r2SCAN gives the (011) surface plane of AlC$_{2}$LiN$_{4}$ (space group No. 60) a γ$_{surf}$ of 0.64 J/m2.
r2SCAN+rVV10 predicts that the (11$\bar{2}$0) surface plane of trifluoramine (space group No. 160) has a γ$_{surf}$ of 0.07 J/m2.
r2SCAN+rVV10 gives the (100) surface of Ba2Sn (space group Pnma) a γ$_{surf}$ of 0.59 J/m2.
r2SCAN predicts that the (331) surface plane of AlLi$_{2}$Pt (space group No. 216) has a γ$_{surf}$ of 1.05 J/m2.
r2SCAN+rVV10 predicts that the (123) surface plane of AgCuGeMgTe$_{4}$ (space group No. 82) (remark: may be polar) has a γ$_{surf}$ of 0.52 J/m2.
r2SCAN gives the (010) surface plane of K$_{5}$Te (space group No. 59) a γ$_{surf}$ of 0.11 J/m2.
PBEsol gives the (11$\bar{1}$) surface plane of Ag$_{3}$GaIn$_{8}$ (space group No. 5) a γ$_{surf}$ of 0.63 J/m2.
r2SCAN predicts that the (211) surface plane of Ba$_{2}$C$_{3}$ (space group No. 220) has a γ$_{surf}$ of 0.51 J/m2.
r2SCAN gives the (211) surface of ScZrRu2 (space group Fm-3m) a γ$_{surf}$ of 2.46 J/m2.
r2SCAN gives the (101) surface plane of Ga$_{4}$Se$_{4}$Si (space group No. 82) a γ$_{surf}$ of 0.58 J/m2.
r2SCAN gives the (11$\bar{2}$2) surface plane of GaMo$_{2}$Zn$_{3}$ (space group No. 194) a γ$_{surf}$ of 1.77 J/m2.
r2SCAN predicts that the (10$\bar{1}$3) surface plane of MgZn2-type Ru$_{2}$Zr has a γ$_{surf}$ of 2.50 J/m2.
r2SCAN+rVV10 predicts that the (001) surface plane of AlB$_{2}$O$_{6}$Sb (space group No. 5) has a γ$_{surf}$ of 1.12 J/m2.
r2SCAN+rVV10 gives the (100) surface plane of O$_{6}$Te$_{2}$Ti (space group No. 14) a γ$_{surf}$ of 0.67 J/m2.
r2SCAN gives the (201) surface plane of BaBr$_{3}$Na (space group No. 62) a γ$_{surf}$ of 0.23 J/m2.
r2SCAN gives the (105) surface plane of As$_{2}$Ba$_{2}$CaF$_{4}$Zn$_{2}$ (space group No. 139) a γ$_{surf}$ of 0.46 J/m2.